{"formula": "CsYLuF7", "sg": "Amm2", "xc": "PET-MAD-S 1.6+D3(BJ) (machine-learned potential)", "formation energy from the elements [eV atom⁻¹]": -4.22}
{"formula": "Sb3AlN3P", "sg": "P3m1", "xc": "MACE-MPA-0 (machine-learned potential)", "formation energy from the elements [eV atom⁻¹]": 0.10}
{"formula": "CaYCuZn", "sg": "F-43m", "xc": "PET-OMat-S (machine-learned potential)", "formation energy from the elements [eV atom⁻¹]": -0.20}
{"formula": "Ti3S2Te4", "sg": "P3m1", "xc": "vdW-DF3-opt2", "formation energy from the elements [eV atom⁻¹]": -0.99}
{"formula": "Au2GeS3", "sg": "Cc", "xc": "DFT (PBEsol)", "formation energy from the elements [eV atom⁻¹]": -0.08}
{"formula": "Ni5GeSn", "sg": "P4/mmm", "xc": "r2SCAN+rVV10", "formation energy from the elements [eV atom⁻¹]": -0.14}
{"formula": "La2PdIrIn4", "sg": "Amm2", "xc": "DFT-LDA", "remark": "doubtful: it includes the strain energy of another functional's geometry", "formation energy from the elements [eV atom⁻¹]": -0.64}
{"formula": "beta-Ti3Au", "xc": "r2SCAN+D3(BJ)-ATM", "formation energy from the elements [eV atom⁻¹]": -0.40}
{"formula": "ZrMoCN", "sg": "P31m", "xc": "PET-OMAD-S (machine-learned potential)", "formation energy from the elements [eV atom⁻¹]": -0.62}
{"formula": "As2S2Se", "sg": "R-3m", "xc": "rVV10", "formation energy from the elements [eV atom⁻¹]": -0.14}
{"formula": "Y2TiNbGe2", "sg": "P-4m2", "xc": "HSE06 hybrid DFT", "remark": "doubtful: it includes the strain energy of another functional's geometry", "formation energy from the elements [eV atom⁻¹]": -0.80}
{"formula": "SnGe9", "sg": "Cm", "xc": "MACE-MPA-0 (machine-learned potential)", "formation energy from the elements [eV atom⁻¹]": 0.02}